DFT results

LDA run on Pb₂Sn₄SSe₅ (Cm, monoclinic) (remark: doubtful: it includes the strain energy of another functional's geometry) finished: ΔE_f = -0.4 eV per atom
HSE06@PBE run on barium strontium hafnium oxide BaSrHf₂O₆ (P4/mmm, tetragonal), +2% uniaxial strain along [001] finished: computed minimum direct band gap = 5.646 eV